r2SCAN gives CoPd3In2Se6 (space group P-3m1) an average Bader volume of Co of 10.8 Å3, an average Bader volume of Pd of 17.5 Å3, an average Bader volume of In of 21.3 Å3 and an average Bader volume of Se of 23.4 Å3.

r2SCAN gives Hf2Ru3Ir3 (space group Pmmm, No. 47) an average Bader volume of Hf of 11.2 Å3, an average Bader volume of Ru of 15.4 Å3 and an average Bader volume of Ir of 17.7 Å3.

r2SCAN predicts that EuNi2Si2 (space group I4/mmm) has an average Bader volume of Eu of 17.3 Å3, an average Bader volume of Ni of 14.1 Å3 and an average Bader volume of Si of 16.2 Å3.

r2SCAN predicts that Sc3Ru3Ge2P (space group P-62m, No. 189) has an average Bader volume of Sc of 10.2 Å3, an average Bader volume of Ru of 18.7 Å3, an average Bader volume of Ge of 20.5 Å3 and an average Bader volume of P of 13.6 Å3.

r2SCAN+rVV10 gives K3AgMgCl6 (space group R-3m) an average Bader volume of K of 22.0 Å3, an average Bader volume of Ag of 20.4 Å3, an average Bader volume of Mg of 5.4 Å3 and an average Bader volume of Cl of 33.4 Å3.

r2SCAN gives Ca2Ni4RhSb3 (space group P-4m2, No. 115) an average Bader volume of Ca of 13.6 Å3, an average Bader volume of Ni of 15.5 Å3, an average Bader volume of Rh of 20.6 Å3 and an average Bader volume of Sb of 24.9 Å3.

r2SCAN predicts that Sr2Zn5Al3 (space group P-4m2, No. 115) has an average Bader volume of Sr of 19.4 Å3, an average Bader volume of Zn of 21.2 Å3 and an average Bader volume of Al of 20.9 Å3.

r2SCAN gives LaCu2Ag2 (space group I4/mmm, No. 139) an average Bader volume of La of 22.7 Å3, an average Bader volume of Cu of 16.7 Å3 and an average Bader volume of Ag of 20.3 Å3.